Task: estimate the r2SCAN-D4/SMD//B3LYP-D4 result for Hf-N bond breaking by aqueous HCl etchant on surface-oxidized Hf nitride (surface cluster model HfF3-NH2) (3 further explicit waters, etchant at 1 mol/L, its parts already together, a path on which the metal first binds the new group) (remark: this method missed its lab check; the metal has fewer neighbors than in many solids, so may react far more easily than its film; the metal may hold too few waters; ωB97M-V's barriers on metals are below measured ones).
Answer: largest free energy barrier at 25 °C measured from the reactants or any preceding minimum 44.9 kJ mol⁻¹ and log10 k (Eyring, per bond, k in s⁻¹, 25 °C, 1 M preassociated etchant) 4.9

Q: What does LC-ωPBE-D3(BJ)/SMD//B3LYP-D4 give for aqueous cleavage of the Ge-O bond in Ge(GeH3)(OH)2-OGeH3 (cluster model of germanium's native oxide) by HF2⁻ (3 further explicit waters, etchant at 1 mol/L, associative path) (remark: this method missed its lab check)?
A: The largest free energy barrier at 25 °C measured from the reactants or any preceding minimum is 49.9 kJ mol⁻¹ and the log10(k_Eyring/s⁻¹) per bond at 25 °C with 1 mol/L etchant is 4.1.

Q: What does PBE0-D3(BJ)/SMD//B3LYP-D4 give for the aqueous cleavage of the Si-O bond of SiF3-OSiH3 (a cluster model of SiO2) by HF2⁻ (1 further explicit water, etchant at 1 mol/L, associative path) (remark: this method missed its lab check; with so few waters the barrier may be far off)?
A: The largest free energy barrier at 25 °C measured from the reactants or any preceding minimum is 32.6 kJ mol⁻¹ and the log10(k_Eyring/s⁻¹) per bond at 25 °C with 1 mol/L etchant is 7.1.

Q: What does r2SCAN-D4/SMD//B3LYP-D4 give for Si-H cleavage, Si(GeH3)3-H cluster for SiGe, water assisted by NH3, aqueous (3 further explicit waters, etchant at 1 mol/L, associative path) (remark: this method missed its lab check)?
A: The largest free energy barrier at 25 °C measured from the reactants or any preceding minimum is 89.7 kJ mol⁻¹ and the log10(k_Eyring/s⁻¹) per bond at 25 °C with 1 mol/L etchant is -2.9.

Q: What does ωB97M-V/SMD//B3LYP-D4 give for H2O2 oxidation of the Si-Si bond in SiH3-SiH3, a cluster model of silicon, in water (no further explicit waters, etchant at 1 mol/L, one-step oxidation) (remark: this method missed its lab check)?
A: The largest free energy barrier at 25 °C measured from the reactants or any preceding minimum is 159.9 kJ mol⁻¹, the log10(k_Eyring/s⁻¹) per bond at 25 °C with 1 mol/L etchant is -15.2 and the log_10 of the per-bond second-order Eyring rate constant (M⁻¹ s⁻¹) at 25 °C in the dilute limit is -15.2.

Task: estimate the PBE0-D3(BJ)/SMD//B3LYP-D4 result for the aqueous cleavage of the Si-Si bond of SiH(OSiH3)(SiH3)-SiH3 (a cluster model of silicon's native oxide) by OH⁻ with N(CH3)4⁺ (3 further explicit waters, etchant at 1 mol/L, its parts already together, associative path) (remark: this method missed its lab check; rough, as its top isn't a saddle).
Answer: largest free energy barrier at 25 °C measured from the reactants or any preceding minimum 27.5 kJ mol⁻¹ and log10 k (Eyring, per bond, k in s⁻¹, 25 °C, 1 M preassociated etchant) 8.0

Task: estimate the ωB97M-V/SMD//B3LYP-D4 result for the aqueous cleavage of the Si-Si bond of SiH2(OH)-SiH3 (a cluster model of silicon) by HF with H3O⁺ (3 further explicit waters, etchant at 1 mol/L, its parts already together, an alternative to the lowest path found, associative path) (remark: this method missed its lab check).
Answer: largest free energy barrier at 25 °C measured from the reactants or any preceding minimum 105.5 kJ mol⁻¹

Task: estimate the ωB97M-V/SMD//B3LYP-D4 result for aqueous-phase Si–Cl bond cleavage by H2O in a Si(SiH3)3–Cl cluster representing silicon after halogen etching (no further explicit waters, etchant at 1 mol/L, direct path with no adduct) (remark: this method missed its lab check).
Answer: largest free energy barrier at 25 °C measured from the reactants or any preceding minimum 104.5 kJ mol⁻¹ and common logarithm of the transition-state theory (TST) rate per bond per second in pure water at 25 °C -5.5

Q: What does ωB97M-V/C-PCM//B3LYP-D4 give for the aqueous Ti(OH)3-OTi(OH)3 + HF reaction (Ti–O cleavage, TiO2 cluster model) (no further explicit waters, etchant at 1 mol/L, an alternative to the lowest path found, a path on which the metal first binds the new group) (remark: this method missed its lab check; the metal has fewer neighbors than in many solids, so may react far more easily than its film; the metal may hold too few waters; ωB97M-V's barriers on metals are below measured ones; forms with a further bridge, which can be much lower, were left out)?
A: The largest free energy barrier at 25 °C measured from the reactants or any preceding minimum is 80.5 kJ mol⁻¹.

Q: What does PBE0-D3(BJ)/SMD//B3LYP-D4 give for the aqueous cleavage of the Si-Ge bond of SiH-Ge at a corner of a ten-atom cage cut from silicon and capped with H, as on a (111) face, with Si elsewhere (a cluster model of SiGe) by water (3 further explicit waters, in pure water, associative path) (remark: this method missed its lab check; rough, as its top isn't a saddle; ωB97M-V's barriers for Ge and SiGe are far above those from measured etch rates)?
A: The largest free energy barrier at 25 °C measured from the reactants or any preceding minimum is 124.9 kJ mol⁻¹ and the common logarithm of the transition-state theory (TST) rate per bond per second in pure water at 25 °C is -9.1.

Q: What does r2SCAN-D4/SMD//B3LYP-D4 give for the aqueous cleavage of the Ge-Si bond of Ge(SiH3)(OH)2-SiH3 (a cluster model of SiGe) by HF (no further explicit waters, etchant at 1 mol/L, direct path with no adduct) (remark: this method missed its lab check; ωB97M-V's barriers for Ge and SiGe are far above those from measured etch rates)?
A: The largest free energy barrier at 25 °C measured from the reactants or any preceding minimum is 159.3 kJ mol⁻¹ and the log10(k_Eyring/s⁻¹) per bond at 25 °C with 1 mol/L etchant is -15.1.

Q: What does r2SCAN-D4/SMD//B3LYP-D4 give for the aqueous cleavage of the Si-Si bond of SiF2-Si on an edge of a ten-atom cage cut from silicon and capped with H, as on a (100) face (a cluster model of silicon) by HF2⁻ with NH4⁺ (3 further explicit waters, etchant at 1 mol/L, its parts already together, an alternative to the lowest path found, associative path) (remark: this method missed its lab check; rough, as a constrained structure stands in for a saddle)?
A: The largest free energy barrier at 25 °C measured from the reactants or any preceding minimum is 40.5 kJ mol⁻¹.